Fe-Ni compound Fe$_2$Ni$_3$ [C2/m, monoclinic]
functional: r2SCAN
mean nearest-neighbour (NN) distance of iron for a coordination number of 12: 2.506 Å

FeCu2Co2Pt4 [Cm]
functional: r2SCAN
mean nearest-neighbour (NN) distance of iron for a coordination number of 12: 2.649 Å
mean nearest-neighbour (NN) distance of copper for a coordination number of 12: 2.668 Å

Fe-Cu-Co-Pt compound Fe$_2$CuCo$_2$Pt$_4$ [C2/m, monoclinic]
functional: r2SCAN
mean nearest-neighbour (NN) distance of iron for a coordination number of 12: 2.643 Å
mean nearest-neighbour (NN) distance of copper for a coordination number of 12: 2.697 Å

FeRuCoNi [Fmmm]
functional: PBEsol
mean nearest-neighbour (NN) distance of iron for a coordination number of 12: 2.510 Å

Nb-Cr-Fe-Ru compound Nb$_2$CrFeRu$_2$ [C2/m, monoclinic]
functional: PBEsol
mean nearest-neighbour (NN) distance of iron for a coordination number of 12: 2.674 Å
mean nearest-neighbour (NN) distance of ruthenium for a coordination number of 12: 2.676 Å

MnFe5Sn2 [Amm2]
functional: PBEsol
mean nearest-neighbour (NN) distance of iron for a coordination number of 12: 2.643 Å

Pt2Fe3Si2 [C2/m]
functional: r2SCAN
mean nearest-neighbour (NN) distance of iron for a coordination number of 12: 2.659 Å

V-Fe-Pt compound V$_2$Fe$_5$Pt [C222, orthorhombic]
functional: PBEsol
remark: doubtful
mean nearest-neighbour (NN) distance of iron for a coordination number of 12: 2.553 Å

Fe-Ru-Ir compound FeRu$_2$Ir$_8$ [Cm, monoclinic]
functional: PBEsol
remark: not the ground state
mean nearest-neighbour (NN) distance of iron for a coordination number of 12: 2.671 Å
mean nearest-neighbour (NN) distance of ruthenium for a coordination number of 12: 2.686 Å